Calculated properties

Crystal & System & Theory & Remark & Electron affinity [eV] \\
\hline
Bi3Sb5S6Se6 & sheet & r2SCAN+rVV10 & doubtful & 4.63 \\